Computed values

Calculations on neutral tin on the chlorine site (Sn_{Cl}) in RbSnCl3 (space group R-3) (vs. pure elements, 30 atoms/cell) with DFT-r2SCAN yield a formation energy of 4.55 eV.

Calculations on a neutral Y-on-Au antisite (8-fold site) in Y5RhAu4 (space group P4/mmm) (40-atom cell, from the pure elements) with DFT-HSE06 (remark: doubtful: it includes the strain energy of another functional's geometry) yield a formation energy of 3.14 eV.

Calculations on the neutral nickel vacancy (V_{Ni}) in YbNi4Au (space group F-43m) (vs. pure elements, 24 atoms/cell) with AM05 (remark: doubtful: it includes the strain energy of another functional's geometry) yield a formation energy of 1.40 eV.

With r²SCAN+D3(BJ)+SOC, we obtain for a neutral Ga-on-Sb antisite (next to 1 Ga and 3 In) in In4Ga2As3Sb3 (space group P1) (36-atom cell, from the pure elements) (remark: doubtful: it includes the strain energy of another functional's geometry) a formation energy of 1.37 eV.